crystal & symmetry & functional & result \\
\hline
Ba3 Cr1 Se5 & P6$_3$/mcm & r²SCAN+U & formation energy per atom -1.74 eV/atom \\
Br1 Ca2 P1 & R$\bar{3}$m & Boltzmann equation in r²SCAN+rVV10 & ratio of coherence conductivity κ$_c$ to total lattice thermal conductivity κ$_L$ at 300 K (BTE with the r2SCAN functional) 3.14 %; lattice thermal conductivity anisotropy κ$_{max}$/κ$_{min}$ at 300 K (dispersion-corrected r2SCAN) 1.62; κ$_{lat}$ along the lowest-conductivity axis (T = 300 K, r2SCAN+rVV10) 1.96 W/(m·K); mean relative phonon linewidth at 300 K (dispersion-corrected r2SCAN) 2.3 %; average κ$_L$ at 300 K (BTE, r2SCAN) 2.77 W/(m·K) \\
In1 Na1 Sn2 & P2$_1$2$_1$2$_1$ & DFT-HSE06 & BTE-calculated κ$_{latt}$ in the direction of easiest heat flow at 300 K (DFT-HSE06) 1.08 W/(m·K) \\
Cu1 Mo1 Ti2 & P4/mmm & DFT-r2SCAN & fraction of the positive contribution to thermal expansion canceled by modes with negative Grüneisen parameters at 300 K (r2SCAN) 0.00 %; orientationally averaged coefficient of linear thermal expansion α$_L$ at 300 K from fully quasiharmonic r²SCAN calculations 9.4 10⁻⁶/K; E·⟨α$_L$⟩² (⟨α$_L$⟩ from r2SCAN at T = 300 K) 8.7 J/(m³ K²) \\